Q: What does PBEsol give for the band of the Al-O stretch of O bonded to Al and two Hf (mixed with the skeletal bend at Hf bonded to six O; one mode per cell) at the reacting site after the step O-H* + AlEt3 → O-AlEt2* + C2H6 on hydroxylated monoclinic HfO2(-111), with 2.3 terminal OH and 2.3 bridging OH per nm² (1.3 nm² cell) (remark: such values missed their lab check in r2SCAN+rVV10; the product may have lower forms)?
A: The harm. freq. is 743 1/cm.

Task: estimate the DD-r²SCAN result for Fe on Al's site in rhombohedral LaAlO3 (space group R-3c) (net spin 4 μB at charge +1 and 5 μB at charge 0) (remark: such values missed their lab check).
Answer: PL band width W(0 K) for electron capture by the +1 state 0.66 eV

Q: What does r²SCAN ΔSCF on r²SCAN+rVV10 geometries give for a C atom (bonded to 3 H and Si; one of 2 alike) of intact adsorbed SiMe2(NMe2)2 on bare hexagonal La2O3(0001) (coverage 0.83 per nm²) (remark: its lab check passed, but had no case like this; a little less sure, as it converged slowly)?
A: The EB(C 1s) (adsorbate-free surface E_vac = 0, calibrated to one experimental line) is 288.17 eV.

Q: What does HISS give for a complex of a fluorine interstitial defect and a silicon vacancy defect in 4H-SiC (space group P6_3mc) (on the hexagonal site of Si, net spin 1 μB at charge 0 and 2 μB at charge -1) (remark: the spin is unsure; may be a broken-symmetry spin state; other motions may carry the capture; such barriers missed their lab check, and real ones can be far lower)?
A: The activation barrier for capture of an electron at charge 0, Marcus model is 0.41 eV.

Task: estimate the r²SCAN+rVV10 on r²SCAN geometries result for interstitial Mo in amorphous GeSe (mean over cells' lowest sites) (remark: not checked against measurements; a learned potential made the glass; charge or spin leaves the guest in some cells; inside a band).
Answer: E(5+/4+) - E_VBM -0.24 eV and E(4+/3+) - E_VBM -0.17 eV

Q: What does HSE06 give for a complex of a hydrogen interstitial defect and calcium on the gallium site in monoclinic Ga2O3 (charge +1, spin 1/2, on the Ga site with 6 O at a mean 2.00 Å, about C1 symmetry, nucleus: O with 3 Ga at 1.84 to 1.98 Å, 2.78 Å from the atom with the most spin)?
A: The isotropic ¹⁷O HFCC is -14.4 MHz, the anisotropic part b of the ¹⁷O hyperfine interaction (A∥ = a_iso + 2b) is -12.0 MHz, the CQ(¹⁷O) is 4.10 MHz, the electric field gradient asymmetry parameter is 0.50, the net spin within the atom's Voronoi cell is 0.067 electrons and the site-projected net spin of s character (PAW sphere) is 0.002 electrons.

Task: estimate the rev-vdW-DF2 with HSE06 band edges result for beryllium on the gallium site in ordered Ga0.875Al0.125As (space group F-43m) (an ordered alloy, on the 4a site with 4 As neighbours at a mean 2.46 Å, with the pure elements as reservoirs) (remark: not checked against measurements).
Answer: formation energy for EF in the middle of the band gap 0.04 eV and favored charge state for the Fermi level at the gap center -1 e

Task: estimate the r²SCAN-D4/SMD//B3LYP-D4 result for H3PO4 attack on a WO2(OH)-OWO2OH cluster representing WO3 with W–O bond rupture in aqueous medium (6 further explicit waters, etchant at 1 mol/L, a path on which the metal first binds the new group) (remark: this method missed its lab check; the vibrations don't confirm a saddle; includes the metal's uptake of water; the metal may hold too few waters; forms with a further bridge, which can be much lower, were left out).
Answer: relative free energy of TS2 at 25 °C (W-O cleavage, separated reactants taken as zero) -21.7 kJ mol⁻¹

Q: What does RPBE + transition-state theory with a kT/h prefactor give for Ge dangling bond back-bonded to two Ge and one O near the Al2O3/Ge(001) interface (0.3 Å into the Ge from interface 2, the lower (001) face of Ge against Al2O3, total charge 0, reaction: Ge-H → bare Ge + H on a nearby anion) (remark: one path at one site in one model; not checked against measurements)?
A: The log10 of the ZPE-corrected forward rate constant in s⁻¹ at 125 °C is 8.7 and the log10 of the ZPE-corrected forward rate constant in s⁻¹ at 400 °C is 10.6.

Task: estimate the LAK on r²SCAN geometries result for a Zn atom (bonded to 4 O; 3.43 Å from the defect) at interstitial H (charge +1; as a hydroxyl; nearest metals Zn at 2.2 Å, In at 2.5 Å, In at 2.7 Å, Zn at 2.8 Å and Zn at 2.9 Å) in amorphous indium-zinc oxide (1:2 In:Zn) (remark: such values missed their lab check; a learned potential made the glass).
Answer: ⁶⁷Zn quadrupolar coupling constant C_Q -13.9 MHz

Q: What does RPBE ΔSCF on r²SCAN+rVV10 geometries give for an F atom (bonded to C, and to W of the surface) of intact adsorbed hexafluoroacetylacetone (enol) on clean W(110) surface (coverage 0.88 per nm²) (remark: not checked against measurements)?
A: The core-level F 1s binding-energy shift (relative to F bonded to C in gaseous Hhfac, a mean over 3 such atoms, after adding the adsorbate-free surface's work function) is -2.45 eV.

Task: estimate the RPBE result for an O vacancy near the interface of monoclinic ZrO2 with its (001) face on amorphous SiO2 (0.2 Å into the monoclinic ZrO2 from interface 1, total charge 0, reaction: the O vacancy + H2 → 2 H on its cations) (remark: one path at one site in one model; not checked against measurements).
Answer: EIS − E(site⁰) − E(H2, gas) 0.10 eV, relative energy of the transition state (zero: separated neutral site and H2 gas molecule) 1.03 eV and energy of the reaction-path end point relative to the neutral site and H2 at infinite separation -0.35 eV